Calculated properties

rev-vdW-DF2 gives Mo_4 supported on CH3-passivated Si(111), every top-layer Si atom capped by a single CH3 (lowest-energy isomer identified, without surface reaction) (remark: the same calculation in r2SCAN+rVV10 missed its lab check; rests on an intact structure that is metastable against reacting with the surface) an energy per atom above the bulk-metal reference of 3.67 eV, an energy released per atom on forming the adsorbed cluster from free gas-phase atoms (positive if exothermic) of 3.08 eV and a reaction energy for dissociation into adsorbed fragments of 2 and 2 atoms of 2.82 eV. r2SCAN+rVV10 predicts that a 6-atom Ir cluster on a free monolayer of MoS2, with one top S in 16 missing (lowest form found, unreacted with the surface) (remark: this method missed its lab check) has an energy per atom above the bulk-metal reference of 2.34 eV and an energy released per atom on forming the adsorbed cluster from free gas-phase atoms (positive if exothermic) of 5.24 eV. rev-vdW-DF2 predicts that Rh_5 on α-cristobalite SiO2(101) with 4.9 F/nm² (lowest-energy isomer identified, without surface reaction) (remark: the same calculation in r2SCAN+rVV10 missed its lab check; rests on an intact structure that is metastable against reacting with the surface) has an energy per atom above the bulk-metal reference of 2.83 eV, an energy released per atom on forming the adsorbed cluster from free gas-phase atoms (positive if exothermic) of 3.28 eV and a reaction energy for dissociation into adsorbed fragments of 3 and 2 atoms of 5.10 eV. r2SCAN+rVV10 predicts that Ir_6 cluster on the clean Ti-terminated TiN(111) surface (lowest-energy isomer identified, without surface reaction) (remark: this method missed its lab check; a larger cell may hold a lower, longer shape; the slab's magnetism may be an artefact) has an energy per atom above the bulk-metal reference of -0.42 eV, an energy released per atom on forming the adsorbed cluster from free gas-phase atoms (positive if exothermic) of 8.00 eV, a reaction energy for dissociation into adsorbed fragments of 4 and 2 atoms of 0.16 eV and a reaction energy for dissociation into adsorbed fragments of 3 and 3 atoms of 0.21 eV. PBEsol gives the m-HfO2(-111)-supported Co_4 cluster (bare support) (lowest-energy isomer identified, without surface reaction) (remark: the same calculation in r2SCAN+rVV10 missed its lab check) an energy per atom above the bulk-metal reference of 2.06 eV, an energy released per atom on forming the adsorbed cluster from free gas-phase atoms (positive if exothermic) of 3.76 eV and a reaction energy for dissociation into adsorbed fragments of 2 and 2 atoms of 2.48 eV. r2SCAN+rVV10 gives a supported Co_2 cluster on a single layer of WSe2 (lowest-energy isomer identified, without surface reaction) (remark: this method missed its lab check; an atom lies within the surface; rests on an intact structure that is metastable against reacting with the surface; the flat form isn't level; the reference is hcp Co, though this method puts fcc lower) an energy per atom above the bulk-metal reference of 2.71 eV. RPBE gives a 3-atom Au cluster on Ru(0001), with a full layer of H in fcc hollows (lowest-energy isomer identified, without surface reaction) (remark: the same calculation in r2SCAN+rVV10 missed its lab check) an energy per atom above the bulk-metal reference of 0.63 eV and an energy released per atom on forming the adsorbed cluster from free gas-phase atoms (positive if exothermic) of 1.83 eV. r2SCAN+rVV10 gives a 5-atom cobalt nucleus on the clean TiC(100) surface (lowest-energy isomer identified, without surface reaction) (remark: this method missed its lab check; rests on an intact structure that is metastable against reacting with the surface; the reference is hcp Co, though this method puts fcc lower) an energy per atom above the bulk-metal reference of 1.03 eV.